Computed values

beta-Si3N4 [P63/m], Ge on Si's site next to a vacancy of N, on the N site with 3 Si neighbours at a mean 1.73 Å, net spin 1 μB at charge 0 and 0 μB at charge -1, in a metastable form at charge -1
functional: DD-r²SCAN
remark: from an extrapolated curve; such barriers missed their lab check, and real ones can be far lower
classical electron capture barrier at charge 0 from the configuration coordinate diagram: 1.18 eV